{"compound": "rearranged form of bare monoclinic HfO2(001), then modified (O replaced by S: 2.8 per nm²)", "system": "recoil ejection of S from the surface, kick along the outward normal to the S atom, which has 2 S-Hf bonds to the surface and is outermost, 1.06 nm² cell at 0 K, one trajectory after a recoil of 8.662 eV", "method": "r²SCAN molecular dynamics", "E⊥(S) at t = 92.17 fs [eV]": 0.72}